Calculated properties

| compound | system | theory | remark | result |
|---|---|---|---|---|
| CH3N* on Si-terminated CoSi2(111) precovered with 13.5 Si*/nm² | 1.12 nm² cell | RPBE//rev-vdW-DF2 | the same calculation in rev-vdW-DF2 missed its lab check on clean surfaces; the surface itself rearranges | formation energy (against CH4(g), NH3(g) and H2(g)) 1.11 eV; change in adsorption energy from the clean surface (positive if weaker) -0.65 eV |
| amorphous InGaZnO4 of low density (4.75 g/cm³) | Ga atom (bonded to 4 O at 1.83 to 1.93 Å), defect-free, quenched sample 3 | HSE06 on r²SCAN geometries | such values missed their lab check; a learned potential made the glass; the sign means little, as η is near 1 | quadrupole coupling C_Q of ⁷¹Ga 23.4 MHz |
| the aqueous cleavage of the Ta-O bond of TaO(OH)2-OTaO(OH)2 (a cluster model of Ta2O5) by HF with H3O⁺ | 3 further explicit waters, etchant at 1 mol/L, its parts already together, a path on which the metal first binds the new group | ωB97M-V/SMD//B3LYP-D4 | this method missed its lab check; the metal has fewer neighbors than in many solids, so may react far more easily than its film; the metal may hold too few waters; ωB97M-V's barriers on metals are below measured ones; forms with a further bridge, which can be much lower, were left out | Gibbs energy barrier at 25 °C (largest rise from the reactants or any minimum reached first) 70.9 kJ/mol; log10 of the Eyring rate per bond in s⁻¹ (25 °C, 1 mol/L of preassociated etchant) 0.4 |
| N2 adsorbed on Si-terminated IrSi(011) (axes b < a < c) | - | detailed balance with unit sticking on optB88-vdW//rev-vdW-DF2 | the same calculation in rev-vdW-DF2 missed its lab check on binding energies | log10 of the desorption rate constant in s⁻¹ (200 °C) 11.9; log10 of the desorption rate constant in s⁻¹ (300 °C) 12.0; log10 of the desorption rate constant in s⁻¹ (400 °C) 12.0 |